Calculated properties

formula; space group; case; functional; electronic density of states near the Fermi level (within about 0.4 eV) [states/eV per atom]
Y2RhPt5; Pbam; point defect V_Rh^{0}, 32-atom cell; PBEsol; 0.724